Crystal	System	Method	Remark	Result
CH3* on Ru(0001) with C5H5 preadsorbed at 1.3 nm⁻²	supercell area of 1.59 nm²	optB88-vdW//rev-vdW-DF2	the same calculation in rev-vdW-DF2 missed its lab check on clean surfaces	adsorption energy E_ads (negative = bound) -2.25 eV
hexafluorobutadiene adsorbed on bare GaN(10-10)	molecular adsorbate, areal density 1.01 nm⁻²	r2SCAN+rVV10	not checked against measurements	adsorption energy (negative if bound) -3.56 eV
H2 on Mo(110) with 6.2 preadsorbed I atoms per nm²	supercell area of 1.12 nm²	RPBE//rev-vdW-DF2	the same calculation in rev-vdW-DF2 missed its lab check on clean surfaces	adsorption energy E_ads (negative = bound) 0.12 eV
InMe3 adsorbed on fluorinated rutile GeO2(110), with 5.6 terminal F and 5.6 bridging F per nm²	coverage 0.93 per nm², intact	rev-vdW-DF2//r2SCAN+rVV10	not checked against measurements; its spin isn't that in which it was relaxed; partly dissociated, with a bond stretched by over 18%; the gap nearly closes, so it's sensitive to the cell and method; depends on the slab's thickness; at best metastable, as a reacted form is lower in r2SCAN+rVV10	adsorption energy (negative if bound) -0.99 eV
CH3CH(CH3)CH3 on η2-CuAl(001) with mixed Al/Cu termination (cell axes ordered b < c < a)	-	RPBE//rev-vdW-DF2	the same calculation in rev-vdW-DF2 missed its lab check	adsorption energy E_ads (negative = bound) 0.17 eV; formation energy with CH4(g) and H2(g) as reference states 2.54 eV
Al(CH3)2Cl on the Al-terminated (110) surface of Al3Ta precovered with 17.9 Ta/nm²	supercell area of 1.4 nm²	r2SCAN+rVV10//rev-vdW-DF2	the same calculation in rev-vdW-DF2 missed its lab check on clean surfaces; a bond is so stretched that an adsorbate may be little more than its pieces; an adsorbed state may be short-lived; it may split as it lands	adsorption energy E_ads (negative = bound) -4.19 eV; change in adsorption energy relative to the clean surface (positive = weaker binding) -2.50 eV
Ru(Me-amd)2(CO)2 adsorbed on Al/Ru-terminated RuAl(110)	Me-amd: N,N'-dimethylacetamidinate	optB88-vdW//rev-vdW-DF2	the same calculation in rev-vdW-DF2 missed its lab check; some starts fell apart, so it may be short-lived	adsorption energy E_ads (negative = bound) -4.15 eV; E_form (ref. Ru(s), CH4(g), NH3(g), H2O(g), H2(g)) 8.53 eV
Sn(NMe2)4 adsorbed on Si(111), with one Cl on each top Si atom	molecular adsorbate, areal density 0.87 nm⁻²	HSE06-D3//r2SCAN+rVV10	not checked against measurements	adsorption energy (negative if bound) -0.63 eV